Calculated properties

According to r²SCAN+rVV10, Co2FO4P (I41/amd) has an energy of the lowest non-ferromagnetic order relative to the ferromagnetic state of -20 meV per magnetic atom.